First-principles data

Crystal, Symmetry, System, Functional, Remark, Result
SrCaPd, Pnma, -, GGA-PBE, -, formation energy -0.51 eV/atom
LaRuSiH, P4/nmm, -, "phonons alone in PBEsol, at 300 K", -, 300 K mean free path of conduction electrons 6.5 nm
MgB, P63/mmc, -, r²SCAN, -, lowest plasma energy Ep over electric-field directions 4.22 eV
Rb2ZrAs2, I-42d, -, r2SCAN+rVV10, -, min. optical phonon freq. (Γ point) 18 cm^-1; highest zone-centre vibrational frequency including the LO shift 297 cm^-1
PdTl, Pm-3m, -, r²SCAN, -, cell volume per atom 19.1 A^3/atom
RbNaTa2O6, Amm2, -, r²SCAN, -, volumetric mass density 7.39 g/cc; E_compound − E_competing phases 23 meV/atom; crystal binding energy relative to isolated atoms 6.33 eV/atom
Cs2TlVO4, Imm2, -, HSE, -, calculated lowest direct bandgap 4.83 eV
Bi(BF4)F2, P21, -, r2SCAN+rVV10, -, formation energy -2.85 eV/atom
chalcopyrite BeCN2, I-42d, -, HSE, -, calculated bandgap 5.18 eV
TlHCO2, Pnna, -, r²SCAN, -, formation energy -0.94 eV/atom
KAsH2, P21, -, G0W0 from r2SCAN (with r2SCAN's spin-orbit coupling added), -, calculated minimum direct band gap (G0W0+SOC) 4.09 eV; calculated minimum direct gap minus fundamental gap from G0W0 with spin-orbit coupling 0.02 eV
KGe2SbTe4, R-3m, -, HSE, -, calculated bandgap 1.13 eV
TaGa4, Im-3m, -, GGA-PBEsol, -, magnetic moment 0.00 μB/atom
ZrTiO4, P2/c, -, r²SCAN, -, clamped-ion dielectric permittivity ε(∞) 5.66; min. optical phonon freq. (Γ point) 141 cm^-1; highest zone-centre vibrational frequency including the LO shift 829 cm^-1; mean infrared-active phonon frequency 231 cm^-1
PbSb2O6-type SrSb2O6, -, temperature: 300, "Boltzmann equation in PET-MAD, on a structure that the potential relaxed and DFT didn't", -, off-diagonal share of the lattice thermal conductivity at room temperature in an MLIP-based BTE calculation 2 %; fraction of the scattering of heat-carrying phonons arising from four-phonon (4ph) processes at room temperature in a Boltzmann transport calculation with a machine learning interatomic potential (MLIP) 5 %; cutoff MFP giving half of the total lattice thermal conductivity at room temperature by the BTE with a machine-learned force field 37.9 nm
Zr5Si3C, P63/mcm, -, "a learned potential, quasi-harmonic to first order, on a structure that the potential relaxed and DFT didn't", -, "orientationally averaged coefficient of linear thermal expansion α at room temperature from a machine-learned interatomic potential 7.8 ×10⁻⁶ K⁻¹; Grüneisen γ (300 K, ML potential) 1.66; MLIP-predicted isochoric thermal pressure coefficient at room temperature 3.52 MPa/K; MLIP-predicted coefficient of thermal expansion αa at room temperature 2.4 ×10⁻⁶ K⁻¹; linear thermal expansion coefficient along the b axis at room temperature from a machine-learned potential 2.4 ×10⁻⁶ K⁻¹; linear thermal expansion coefficient αc at room temperature calculated with a machine learning interatomic potential 18.8 ×10⁻⁶ K⁻¹"
Ga3IrTeS2, Cm, -, r2SCAN+rVV10, -, static k value 17.6
Li3AlAs2, Ibam, -, r²SCAN, -, calculated Kane energy parameter of the lowest vertical band-to-band transition 0.09 eV
BeSnF4, Pbcn, -, r2SCAN+rVV10, -, calculated bandgap 4.03 eV
Ga4SnTeSe3, Pnma, -, HSE, -, calculated lowest direct bandgap 1.83 eV
TeI4, I4/mmm, -, HSE, -, calculated bandgap 0.00 eV
Sm2VO4(PO4), Pc, -, r²SCAN, -, formation energy -3.25 eV/atom
CaBiO2I, Cmcm, -, HSE, without LO-TO splitting, maximum zone-center phonon frequency (no LO-TO splitting) 554 cm^-1
AgMgF5, C2/c, -, "r2SCAN with independent particles and HSE06's gap, at long wavelengths", -, Δn(ω→0) in the IPA 0.272; static refractive index in the independent-particle approximation 1.84